formula	space group	case	method	result
BaCs	C2/m	under uniaxial strain of -0.5% in the [010] direction	PBEsol	V/N 76.4 Å3/atom
MgCdSe2	R3m	-	PBE	density 4.315 g/cm3; ⟨d$_{NN}$⟩ 2.625 Å; cell length a 4.315 Å; c 42.20 Å; mean Se-site bond distance (CN = 4) 2.641 Å